Simulation summary

TaCo₂In (space group Fm3̄m) was studied in HSE12s (remark: doubtful; without LO-TO splitting), where its top zone-centre optical mode equals 210 cm⁻¹.